An O atom (bonded to 1 In and 2 Ga; 2.66 Å from the defect) at an O vacancy holding one H (charge -1; as H on metal; the missing O was bonded to 3 Ga; nearest metals Ga at 1.6 Å, Ga at 2.1 Å, Ga at 2.9 Å, In at 3.1 Å and In at 3.4 Å) in amorphous indium gallium oxide with an atomic In:Ga ratio of 1:2 was studied in LAK on r²SCAN geometries (remark: such values missed their lab check; a learned potential made the glass; metals trap two of the electrons, and in HSE06 such forms are almost never as stable as charge +1; includes a lasting rearrangement of the glass), where its quadrupole coupling C_Q of ¹⁷O equals 4.19 MHz.
Within HSE06 on r²SCAN geometries, an O atom (bonded to 3 Ga at 1.81 to 1.95 Å) in amorphous Ga2O3 (defect-free, quenched sample 6) (remark: such values missed their lab check; a learned potential made the glass) is found to have a quadrupole coupling C_Q of ¹⁷O of 4.41 MHz.
An O atom (bonded to 2 Ga and 1 Zn; 2.97 Å from the defect) at an O vacancy holding one H (charge +1; as H on metal; the missing O was bonded to 2 Ga and 1 Zn; nearest metals Ga at 1.7 Å, Ga at 1.7 Å, Zn at 2.6 Å, Ga at 3.5 Å and Zn at 3.5 Å) in amorphous InGaZnO_x (In/Ga/Zn molar ratio 2/3/1) was studied in LAK on r²SCAN geometries (remark: such values missed their lab check; a learned potential made the glass; includes a lasting rearrangement of the glass), where its quadrupole coupling C_Q of ¹⁷O equals 4.88 MHz.
An O atom (bonded to 1 In and 2 Ga; 2.46 Å from the defect) at interstitial H (charge -1; as H on metal; nearest metals In at 1.7 Å, Ga at 2.4 Å, Ga at 2.9 Å, In at 2.9 Å and In at 3.2 Å) in amorphous InGaZnO_x (In/Ga/Zn molar ratio 3/1/1) was studied in r²SCAN (remark: such values missed their lab check; a learned potential made the glass; usually not the lowest form at this charge), where its quadrupole coupling C_Q of ¹⁷O equals 5.60 MHz and its field-gradient asymmetry η equals 0.41.
Within r²SCAN, an O atom (bonded to 1 In and 3 Zn at 1.90 to 2.32 Å) in amorphous InGaZnO_x (In/Ga/Zn molar ratio 5/1/6) (defect-free, quenched sample 5) (remark: such values missed their lab check; a learned potential made the glass) is found to have a quadrupole coupling C_Q of ¹⁷O of -2.05 MHz and a field-gradient asymmetry η of 0.64.
An O atom (bonded to 3 In and 1 Zn at 2.01 to 2.18 Å) in amorphous InGaZnO_x (In/Ga/Zn molar ratio 5/1/3) (defect-free, quenched sample 5) was studied in r²SCAN (remark: such values missed their lab check; a learned potential made the glass), where its quadrupole coupling C_Q of ¹⁷O equals -1.78 MHz and its field-gradient asymmetry η equals 0.38.
An O atom (bonded to 2 In, 1 Ga and 1 Zn; to 2 Ga and 1 Zn without the defect; 2.53 Å from the defect) at interstitial H (charge -1; as H on metal; nearest metals Ga at 1.6 Å, Zn at 1.8 Å, Ga at 3.1 Å, In at 3.2 Å and Ga at 3.3 Å) in amorphous InGaZnO_x (In/Ga/Zn molar ratio 1/3/2) was studied in HSE06 on r²SCAN geometries (remark: such values missed their lab check; a learned potential made the glass; usually not the lowest form at this charge), where its quadrupole coupling C_Q of ¹⁷O equals 2.64 MHz.
An O atom (bonded to 3 In and 1 Zn at 2.04 to 2.22 Å) in amorphous indium zinc oxide with an atomic In:Zn ratio of 5:1 (defect-free, quenched sample 5) was studied in HSE06 on r²SCAN geometries (remark: such values missed their lab check; a learned potential made the glass; the sign means little, as η is near 1), where its quadrupole coupling C_Q of ¹⁷O equals 2.45 MHz.
An O atom (bonded to 4 In at 2.08 to 2.38 Å) in amorphous In₂O₃ (defect-free, quenched sample 5) was studied in HSE06 on r²SCAN geometries (remark: such values missed their lab check; a learned potential made the glass), where its quadrupole coupling C_Q of ¹⁷O equals 1.94 MHz.
Within HSE06 on r²SCAN geometries, an O atom (bonded to 1 Ga and 2 Zn; 3.03 Å from the defect) at an O vacancy (charge +2; the missing O was bonded to 2 Ga and 1 Zn; nearest metals Ga at 2.0 Å, Ga at 2.1 Å, Zn at 2.5 Å, Ga at 3.3 Å and Ga at 3.4 Å) in amorphous Ga-Zn oxide (Ga:Zn = 1:1) (remark: such values missed their lab check; a learned potential made the glass; the sign means little, as η is near 1) is found to have a quadrupole coupling C_Q of ¹⁷O of 4.39 MHz.
Within r²SCAN, an O atom (bonded to 1 In, 1 Ga and 2 Zn; 3.62 Å from the defect) at an O vacancy (charge +2; the missing O was bonded to 2 In and 1 Zn; nearest metals Zn at 2.2 Å, In at 2.6 Å, In at 2.6 Å, Zn at 2.9 Å and In at 3.1 Å) in amorphous InGaZnO_x (In/Ga/Zn molar ratio 3/1/2) (remark: such values missed their lab check; a learned potential made the glass) is found to have a quadrupole coupling C_Q of ¹⁷O of 3.35 MHz and a field-gradient asymmetry η of 0.45.
An O atom (neighbours Zn at 1.89 Å (which has 4 O), Zn at 1.92 Å (4 O), Zn at 1.94 Å (3 O), Zn at 2.14 Å (4 O); 3.03 Å from the defect) at interstitial H (charge -1; as H on metal; nearest metals Zn at 1.6 Å, Zn at 2.0 Å, Zn at 2.7 Å, Zn at 2.9 Å and Zn at 3.0 Å) in amorphous gallium zinc oxide with an atomic Ga:Zn ratio of 1:2 was studied in r²SCAN (remark: such values missed their lab check; a learned potential made the glass; usually not the lowest form at this charge; includes a lasting rearrangement of the glass; the sign means little, as η is near 1), where its quadrupole coupling C_Q of ¹⁷O equals -3.42 MHz and its field-gradient asymmetry η equals 0.92.
Within HSE06 on r²SCAN geometries, an O atom (bonded to 2 In and 2 Ga; 2.82 Å from the defect) at interstitial H (charge -1; as a hydroxyl; nearest metals Ga at 2.6 Å, In at 2.6 Å, In at 2.6 Å, Ga at 3.1 Å and In at 3.2 Å) in amorphous indium gallium oxide with an atomic In:Ga ratio of 1:1 (remark: such values missed their lab check; a learned potential made the glass; it may ionize in a larger cell; metals trap two of the electrons, and in HSE06 such forms are almost never as stable as charge +1; includes a lasting rearrangement of the glass) is found to have a quadrupole coupling C_Q of ¹⁷O of 2.14 MHz.
Within r²SCAN, an O atom (bonded to 1 In, 1 Ga and 2 Zn; 3.59 Å from the defect) at an O vacancy holding two H (charge +2; as one H on metal and a hydroxyl; the missing O was bonded to 1 In, 1 Ga and 1 Zn; nearest metals Zn at 1.9 Å, Ga at 2.1 Å, In at 2.9 Å, Ga at 3.3 Å and Ga at 3.3 Å) in amorphous In-Ga-Zn oxide (In:Ga:Zn = 1:2:1) (remark: such values missed their lab check; a learned potential made the glass) is found to have a quadrupole coupling C_Q of ¹⁷O of 2.03 MHz and a field-gradient asymmetry η of 0.78.
An O atom (bonded to 4 In at 2.16 to 2.32 Å) in amorphous In-Ga oxide (In:Ga = 3:1) (defect-free, quenched sample 6) was studied in r²SCAN (remark: such values missed their lab check; a learned potential made the glass), where its quadrupole coupling C_Q of ¹⁷O equals 2.62 MHz and its field-gradient asymmetry η equals 0.51.
An O atom (bonded to 4 In; 2.97 Å from the defect) at an O vacancy (charge +2; the missing O was bonded to 4 In; nearest metals In at 2.2 Å, In at 2.4 Å, In at 2.7 Å, In at 2.8 Å and In at 3.5 Å) in amorphous InGaZnO_x (In/Ga/Zn molar ratio 10/1/1) was studied in r²SCAN (remark: such values missed their lab check; a learned potential made the glass), where its quadrupole coupling C_Q of ¹⁷O equals 4.24 MHz and its field-gradient asymmetry η equals 0.42.